Computed values

With PBE0-D3(BJ) on r2SCAN+rVV10 geometries, we obtain for the reaction Si-O + CH3OH → Si-OCH3 + H-O of one molecule with one Si-O bond in amorphous phosphosilicate with a 1:8 phosphorus-to-silicon atom ratio (represented by Si32P4O74) (at the bond with the lowest transition state found) (remark: barely checked against measurements; the glass is a bond-switching model; probably about 0.2 eV too low, to judge by coupled cluster on molecules) an activation energy E_a from the lowest-energy pre-reaction state at the bond of 0.80 eV.

With r2SCAN meta-GGA, we obtain for an O atom (bonded to 1 In and 3 Zn at 1.97 to 2.11 Å) in amorphous oxide of In and Zn in the atomic ratio 1:5 (defect-free, quenched sample 4) (remark: such values missed their lab check; a learned potential made the glass) a NQCC C_Q for ¹⁷O of 3.21 MHz and an electric-field-gradient (EFG) asymmetry η of 0.56.

Calculations on an F atom (in FN; bonded to N) of reacted NF3 (split into FN (on Ge and Si), F (on Si) and F (on Ge)) on adsorbate-free (100) surface of Si0.5Ge0.5 with p(2×2)-ordered tilted dimers (coverage 0.82 per nm²) with HSE06 ΔSCF on r2SCAN+rVV10 geometries (remark: not checked against measurements; one random arrangement of the alloy; other products may be lower; less sure, as electrons probably drifted into a level that the hole pulls down) yield a F 1s XPS chemical shift referenced to the F atom bonded to N in the free NF3 molecule of -5.36 eV.

Calculations on P on Ga's site in zinc-blende GaP (F-43m) (charge -1, spin 1/2, about C3v symmetry, nucleus: P with 3 Ga at 2.32 Å, 3.2 Å from the atom with the most spin) with PBEsol on HSE06 geometries (remark: the isotropic part lacks core polarization; in a test radical the isotropic part was over 25% off the all-electron value) yield a ³¹P Fermi contact hyperfine constant of 22.9 MHz and a dipolar ³¹P hyperfine coupling T (A∥ = A_iso + 2T) of 6.57 MHz.

Calculations on the point defect Li_In in AlInP2 (P-4m2, no. 115) with HSE06 hybrid DFT (remark: may be too deep) yield an acceptor ionization energy (−/0) of 0.27 eV, a trap depth E_c − E_t (−/0) of 1.99 eV, a trap level E_t − E_v (2−/−) of 0.60 eV and a trap depth E_c − E_t (2−/−) of 1.67 eV.

Calculations on In on Hf's site in HfO2 (Pca21) (net spin 1 μB at charge 0 and 0 μB at charge -1) with HSE06 hybrid DFT (remark: the same atoms are lower as another defect; from an extrapolated curve; such barriers missed their lab check, and real ones can be far lower) yield an E_b,p (classical, CC diagram, q = -1 before capture) of 0.04 eV and a Marcus activation energy for hole capture by the defect in charge state -1 of 0.07 eV.

With optB88-vdW//rev-vdW-DF2, we obtain for the surface reaction Al(CH3)2ClF_ads → Al(CH3)2Cl_ads + F_ads on RuAl(110), Al/Ru termination (remark: the same calculation in rev-vdW-DF2 missed its lab check; an adsorbate has partly split; only an estimate, as no saddle converged) an energy barrier for the surface reaction from the adsorbed initial state of 0.63 eV.

With DD-PBE0 on HSE06 geometries, we obtain for the (Fe_Ga–S_N) defect complex in gallium mononitride (charge +1, spin 5/2, about C3v symmetry, nucleus: S with 3 Ga at 2.26 Å and 1 Fe at 2.29 Å, part of the defect, 2.29 Å from the atom with the most spin) a ³³S NQCC of 0.87 MHz and an integrated spin magnetization in the atom's Voronoi volume of 0.129 electrons.